Within PBEsol, cubic Zr3TiSe (Pm-3m) is found to have an average DOS within approximately ±0.2 eV of the Fermi level of 1.046 states/eV per atom.

Within PBEsol, BaCrO4 (Pnma) is found to have a median of the optical transition energies of 6.311 eV.

cubic TaNi (Pm-3m) was studied in PBEsol, where its average DOS within approximately ±0.2 eV of the Fermi level equals 1.315 states/eV per atom and its average Fermi velocity equals 3.476 10⁵ m/s.

tetragonal YPd5Te (P4/mmm) was studied in MACE-MPA-0 (machine-learned potential), where its softest optical mode frequency at q = 0 (negative if unstable) equals 80.21 cm^-1.

Within MGGAC, C11b NbSi2 (I4/mmm) ([100]–[001] shear strain: +4.5%) is found to have an average DOS within approximately ±0.2 eV of the Fermi level of 0.283 states/eV per atom and an average Fermi velocity of 7.426 10⁵ m/s.

monoclinic TiH4 (C2/c) (at 2 GPa) was studied in r²SCAN+D3(BJ), where its calculated density equals 2.761 g/cm3, its average nearest-neighbor distance equals 1.799 Å and its mean bond length between the Ti site and its 4 nearest neighbours equals 1.786 Å.

Within r2SCAN, orthorhombic WRuCoAl (Pmmm) is found to have a mean atomic volume of 13.6 Å³ per atom.

Within r²SCAN+D3(BJ), monoclinic C26H12Br4FeO2S12 (C2/c) (-2% biaxial strain parallel to (001)) is found to have a net magnetic moment μ of 0.09 μB per atom.

tetragonal V8Cr (I4/mmm) was studied in HSE06 (remark: doubtful: it includes the strain energy of another functional's geometry), where its E_form equals 0.09 eV atom⁻¹.

monoclinic ordered ZnSe0.2Te0.8 (Cm) was studied in r2SCAN, where its lattice constant a equals 14.12 Å, its b equals 4.267 Å, its length of lattice vector c equals 10.43 Å, its calculated density equals 5.571 g/cm3, its average nearest-neighbor distance equals 2.573 Å and its angle β between the conventional lattice vectors a and c equals 119.6 °.

VC (P-6m2) was studied in TASK, where its net magnetic moment μ equals 0.44 μB per atom.

hexagonal MgSc2N (P6_3/mmc) (+1.5% biaxial strain parallel to (0001)) was studied in r2SCAN, where its mean atomic volume equals 18.3 Å³ per atom.